r2SCAN+rVV10 run on Zr2I3Cl [Pmn21] finished: mean electron mass = 1.15 electron masses
r2SCAN+rVV10 run on ZrTiAs [I4/mmm, #139] finished: energy of formation = -1.13 eV per atom
r2SCAN+rVV10 run on AuScSe2 [R-3m, #166] finished: volume = 25.6 Å³ per atom
r2SCAN meta-GGA run on CsBaF3 [Cmcm, #63] finished: computed band gap = 6.73 eV
rev-vdW-DF2 run on BeICl [Immm, #71] finished: energy of formation = -1.06 eV per atom
DFT (PBEsol) run on WBeB [P-6m2, #187] finished: density = 12.31 g/cm³, states at Fermi level = 0.25 per eV per atom
r2SCAN+rVV10 run on TcN [F-43m] finished: density = 7.92 g/cm³, energy above competing phases = 172 meV/atom, cohesive energy = 5.76 eV/atom, states at Fermi level = 0.43 per eV per atom
r2SCAN meta-GGA run on HfPdAu2 [I4/mmm] finished: density = 16.38 g/cm³, energy above competing phases = 48 meV/atom, cohesive energy = 4.93 eV/atom, states at Fermi level = 0.40 per eV per atom
r2SCAN, at 300 K with vibrations run on MgNi3B2 [P6_222, #180] finished: volume at 300 K with vibrations by r2SCAN = 9.94 Å³ per atom
DFT (PBEsol) run on Cs2PoSeS [Imm2, #44] finished: volume = 35.3 Å³ per atom
r2SCAN, from the Fermi surface run on ZrTaB4 [P6/mmm] finished: mean plasma frequency = 7.38 eV
r2SCAN meta-GGA run on LiBiS2 [Fd-3m] finished: energy of formation = -0.85 eV per atom
r2SCAN meta-GGA run on Rh6Sn5B2 [P-62m, #189] finished: phonon-limited resistivity at 300 K along the best direction = 18.23 μΩ cm
r2SCAN meta-GGA run on ThIrC [P4_2/mmc, #131] finished: energy of formation = -0.63 eV per atom
r2SCAN meta-GGA run on LiSnAs [Pca2_1, #29] finished: energy of formation = -0.36 eV per atom
r2SCAN+rVV10 run on marcasite-type osmium ditelluride finished: density = 10.73 g/cm³, energy above competing phases = -153 meV/atom, cohesive energy = 4.69 eV/atom
r2SCAN meta-GGA run on KLiWO4 [Cc] finished: net moment = 0.00 μB per atom
DFT (PBEsol) run on CaCoB4 [Cmmm, #65] finished: phonon-limited resistivity at 300 K along the best direction = 15.05 μΩ cm, ratio of the highest to the lowest resistivity by direction = 2.40, phonon-limited resistivity at 77 K by Ziman's formula = 0.78 μΩ cm, rise of the phonon-limited resistivity with temperature at 300 K = 0.559 % per K, Drude lifetime of the electrons at 300 K = 36.3 fs, plasma energy in PBEsol = 2.43 eV
r2SCAN+D4 run on AlCl3O3 [P6_3/m, #176] finished: computed least direct gap = 3.16 eV
r2SCAN+rVV10 run on Y2AsTe3 [P-4m2, #115] finished: density = 6.59 g/cm³, energy above competing phases = 10 meV/atom, cohesive energy = 4.60 eV/atom, states at Fermi level = 0.13 per eV per atom
r2SCAN meta-GGA run on ZnBe3Te4 [P-43m, #215] (remark: without LO-TO splitting) finished: top optical phonon = 493 cm⁻¹
r2SCAN meta-GGA run on ErGa4 [Cmmm, #65] (remark: 4f moments left out) finished: net moment = 0.00 μB per atom
HSE06 hybrid DFT run on K4HBr3 [Pm-3m, #221] finished: computed band gap = 4.44 eV
r2SCAN meta-GGA run on AgTcO2F4 [P-42_1m, #113], gap: HSE06, wavelength: 589, thickness: 500 finished: computed Kane energy of the transition across the least direct gap = 0.00 eV